DFT results

Holes in the valence band of V2MoO8 in C2/m was studied in r2SCAN with spin–orbit coupling (remark: The undoped crystal's own electrons and holes change the coefficient by 10 μV/K or more up to 10²⁰ per cm³ at 300 K, up to 10²¹ at 600 K and up to 10²¹ at 900 K, and the second set's often at heavier doping and lower temperature too. Those values, of which some even have their sign reversed, hang on the gap, and on giving electrons and holes the same relaxation time. r2SCAN usually makes a gap too narrow. HSE06 gives these bands a gap of 0.82 eV), where its Seebeck coefficient α for a doping density of 1e+18/cm³ at 600 K equals -106 μV K⁻¹, its Seebeck coefficient α for a doping density of 1e+19/cm³ at 600 K equals -102 μV K⁻¹, its Seebeck coefficient α for a doping density of 1e+20/cm³ at 600 K equals -4 μV K⁻¹ and its Seebeck coefficient α for a doping density of 1e+21/cm³ at 600 K equals 184 μV K⁻¹.
Within HSE06 with spin–orbit coupling, conduction-band electrons in ScIr3Si7 in R-3c is found to have a Seebeck coefficient α for a doping density of 1e+18/cm³ at 600 K of -36 μV K⁻¹, a Seebeck coefficient α for a doping density of 1e+19/cm³ at 600 K of -50 μV K⁻¹, a Seebeck coefficient α for a doping density of 1e+20/cm³ at 600 K of -128 μV K⁻¹ and a Seebeck coefficient α for a doping density of 1e+21/cm³ at 600 K of -79 μV K⁻¹.